1. In3GaSe3S, free-standing 2D crystal, -1.5% biaxial strain in its plane: PET-MAD-S 1.6 (machine-learned potential) energy relative to the unstrained cell 3.819 meV/atom, mean in-plane stress, positive in tension -1.272 N/m
2. Cs2Pb2Br3I3 in Pmmm, at 1 GPa: GGA-PBEsol mean electron effective mass 0.14 m_e